| crystal | system | method | remark | log10 of the forward rate constant in s⁻¹ at 200 °C | log10 of the forward rate constant in s⁻¹ at 300 °C | log10 of the forward rate constant in s⁻¹ at 400 °C | base-10 logarithm of the per-site reverse rate constant in s⁻¹ at 300 °C and unit coverages |
|---|---|---|---|---|---|---|---|
| O elimination from adsorbed CF3C(O)2CHC(CF3)O, leaving adsorbed hfac and O on Rh(100) | hfac: hexafluoroacetylacetonate | harmonic transition-state theory on optB88-vdW//rev-vdW-DF2 | the same calculation in rev-vdW-DF2 missed its lab check on barriers; the barrier may be too low, as DFT didn't follow the whole path | 9.3 | 10.0 | 10.5 | 2.8 |